Calculated properties

1. aqueous conversion of [Zr(C3H4O3)(OH)2(H2O)3] (distorted pentagonal bipyramidal, singlet, ligand bound by 1 alcohol O and 1 carboxyl O) to [Zr(C3H4O3)(OH)2(H2O)2] (octahedral, singlet, ligand bound by 1 alcohol O and 1 carboxyl O), balanced by liquid water; ligand, in any protonation state: L-lactate: r²SCAN-D4/SMD//B3LYP-D4 with no outer waters (remark: not checked against measurements) standard Gibbs energy change at 25 °C -10.1 kJ mol⁻¹
2. AlN(10-10) with coadsorbed NH2 and H, one on each first-layer Al and N atom, respectively, surface N atom (bonded to 3 Al, and to Al of the adsorbate; 1.7 Å below the adsorbate-free surface's top heavy atom) beside the adsorbed product of the step N-H* + AlCl3 → N-AlCl2* + HCl, coverage 1.08 per nm²: PBEsol ΔSCF on r²SCAN+rVV10 geometries (remark: its lab check passed, but had no case like this; the product may have lower forms) N 1s binding energy (referenced to the vacuum level of the adsorbate-free surface, calibrated to one measured line) 401.27 eV, ΔBE(N 1s) vs. the substrate peak 0.33 eV
3. clean (110) surface of RuAl, Cl atom (bonded to Ru of the surface) of intact adsorbed SOCl2, coverage 1.00 per nm²: RPBE ΔSCF on r²SCAN+rVV10 geometries (remark: not checked against measurements; partly dissociated, with a bond stretched by over 18%; at best metastable, as a reacted form is lower) Cl 2p3/2 XPS chemical shift referenced to Cl bonded to S in the free SOCl2 molecule after addition of the adsorbate-free surface's work function -3.87 eV
4. monoclinic HfO2, interstitial Ru, charge +1, spin 1/2, about Ci symmetry, nucleus: Ru with 4 O at 2.06 to 2.07 Å and 2 Hf at 2.52 Å, part of the defect and with the most spin: PBEsol on HSE06 geometries (remark: transition-metal guests' couplings missed their lab check; the orbital term is left out, and may be large) ¹⁰¹Ru Fermi-contact hyperfine parameter -168 MHz, axial component b of the ¹⁰¹Ru hyperfine tensor (A∥ = A_iso + 2b) -26.5 MHz
5. bare Cu(111), tetraisopropoxohafnium adsorbed on a full inhibitor layer of butanethiol (bound by BuSH → C4H9S* + ½ H2; 6.1 per nm²), less one molecule per cell,, 1.48 nm² cell, gas at 10 Pa: transition-state theory on r²SCAN+rVV10 (remark: not checked against measurements; with estimated vibrations) log10 of the equilibrium fractional coverage by the intact molecule at 250 °C, ignoring reactions -8.2
6. Ni segregated at the Σ7 (21-30)[0001] symmetric tilt grain boundary in hcp Ru, one solute atom per 0.61 nm²: PBEsol (remark: only its sign in r2SCAN was checked against measurements; the host has moments that may be an artifact) Rice-Wang strengthening energy per solute atom (positive = strengthening, negative = embrittling), solute left at its as-cleaved site -0.18 eV
7. amorphous In-Zn oxide (In:Zn = 1:2), Zn atom (bonded to 4 O at 1.91 to 2.02 Å) (the higher in coupling of 2 such), defect-free, quenched sample 1: LAK on r²SCAN geometries (remark: such values missed their lab check; a learned potential made the glass) ⁶⁷Zn quadrupole coupling C_Q (eQV_zz/h) 31.0 MHz
8. alpha-Al2O3 (space group R-3c), Fe dopant on an Al site, charge -1, spin 2, about C1 symmetry, nucleus: O with 3 Al at 1.80 to 1.92 Å and 1 Fe at 2.00 Å, 2.0 Å from the atom with the most spin: HSE06 ¹⁷O HFC principal value A_ii (lowest in magnitude) -6.28 MHz, principal component of A(¹⁷O) with the second-largest magnitude -8.26 MHz, oxygen-17 hyperfine interaction tensor eigenvalue farthest from zero -13.2 MHz, core correction A_1c to the ¹⁷O Fermi-contact hyperfine coupling 1.31 MHz
9. polar orthorhombic (Pca21) ZrO2 with Ca on 9.38% of the cation sites and compensating vacancies on 4.69% of the O sites, stress-free, one quasi-random Zr29Ca3O61 cell, single domain, axis 1 the long one and 3 along the polarization as counted from fluorite: HSE06 (remark: not checked against measurements; the polar phase is strongly distorted; uncertain, as one strain is very soft) piezo coefficient d31 21.8 pm/V, piezo coefficient d32 -9.6 pm/V, piezo coefficient d15 7.8 pm/V, piezo coefficient d24 28.2 pm/V
10. reaction IrO(MeCp)* → IrO* + (MeCp)* on Ir(111): r²SCAN+rVV10//rev-vdW-DF2 (remark: this method puts whole depositions too far uphill) reaction energy E_rxn, non-interacting separate adsorbates -0.64 eV
11. Si0.5Ge0.5(100)-2×1 surface with one chlorine atom bonded to each end of every dimer, reaction Cl* + SiH4 → H* + SiH3Cl, 1.22 nm² cell: r²SCAN+rVV10 (remark: not checked against measurements; one random arrangement of the alloy) reaction energy with the products still adsorbed, referenced to the separated reactants -0.21 eV, ΔE_rxn (separated reactants → separated products) -0.24 eV
12. gaseous P(O)H, name: hydridooxophosphorus: B2GP-PLYP-D3(BJ)//ωB97X-D3(BJ) (remark: not checked against measurements) vertical IP 10.42 eV, adiabatic ionization energy (AIE) 10.32 eV, vertical electron affinity (VEA) 0.88 eV, adiabatic electron affinity (EA_a) 1.03 eV, VDE (anion) 1.08 eV
13. gas-phase reaction MoCpH(CO)3 + NH3 → MoCp(NH2)(CO)3 + H2: PBE0-D3(BJ) (remark: not checked against measurements) enthalpy change of the reaction at 298 K 95.8 kJ mol⁻¹, reaction entropy at 298 K and 1 bar -42 J/(mol K)
14. non-polar orthorhombic HfO2 (space group Pbcn) with substitutional tungsten at 12.5% of cation sites and charge-compensating vacancies at 6.25% of cation sites, stress-free, one quasi-random Hf26W4O64 cell: r2SCAN (remark: not checked against measurements) energy above the polar orthorhombic phase (Pca2_1) -32.3 meV per formula unit
15. methylated amorphous SiO2 (a model of SiOCH), with 2.8 Si-CH3 and 1.4 OH per nm², reaction O-H* + SiH3(nBu) → O-SiH2(nBu)* + H2 (SiH3(nBu) = butylsilane), 1.45 nm² cell: ωB97M-V//r²SCAN+rVV10 (remark: not checked against measurements; one patch of a glass that a learned potential made; the slab may have a lower form) reaction energy with the products still adsorbed, referenced to the separated reactants -1.44 eV, ΔE_rxn (separated reactants → separated products) -1.38 eV, desorption energy E_des of the gas-phase product 0.06 eV
16. WCl5 + Si2H6 → W(SiH3)Cl4 + SiH3Cl (silylation, gas phase): ωB97X-D3(BJ) activation entropy at 298 K and 1 bar relative to the separated reactants on the doublet surface -173.3 J/(mol K), change in zero-point energy on going from the free reactants to the doublet transition state 7.1 kJ mol⁻¹